Calculated properties

1. orthorhombic NbMo$_{2}$Si$_{6}$ in C222, #21, neutral missing Si atom (next to 4 Mo, 1 Nb and 5 Si), 36-atom cell, from the pure elements: DFT-HSE06 (remark: doubtful: it includes the strain energy of another functional's geometry) formation energy E$_{f}$ 2.1 eV
2. trigonal SrCa$_{2}$As$_{2}$ in P-3m1, #164, Bi-on-Ca substitution, 1 in 12: DFT-HSE06 calculated energy gap between occupied and unoccupied states 0.000 eV